Calculated properties

crystal	space group	theory	formation energy per atom [eV atom⁻¹]	lab value
VLi2O2N	Cmc2_1, #36	r2SCAN+rVV10	-2.05	-
Cs2AuF	R-3m	r2SCAN+rVV10	-1.54	-
AgCuGa2Se4 (silver copper gallium selenide)	I-4, #82	HSE06	-0.60	-
ScO(CO2)(OH)	C2/m, #12	r2SCAN	-2.13	-
SnGe2O6	C2/m, #12	HSE06	-1.61	-
Zr3P (zirconium phosphide)	I-4, #82	r2SCAN	-0.92	-
Co3Cu2Be2Ga2	I4/mmm	r2SCAN	-0.15	-
Pt-Be compound PtBe5	F-43m, #216	r2SCAN	-0.48	-
Cs2CN2HCl	Pnma, #62	r2SCAN	-0.88	-
Ba6Ge (barium germanide)	P-31m, #162	r2SCAN	-0.18	-
KSrCo2O4 (potassium strontium cobalt oxide)	I-4, #82	r2SCAN+U	-1.73	-
In2Te (indium telluride)	P4/nmm, #129	PBEsol	-0.14	In2Te (orthorhombic, Pnnm): formation enthalpy = -79.9 kJ/mol (298 K)
MgGeTeO6	P312, #149	HSE06	-1.65	-
GaICl4	C2, #5	rev-vdW-DF2	-0.87	-
PaGeS	P4/nmm, #129	r2SCAN	-1.29	-
cubic SnK2Cl6	Fm-3m, #225	r2SCAN+rVV10	-1.79	formation enthalpy = -1.748 eV/atom (single crystal, 298 K)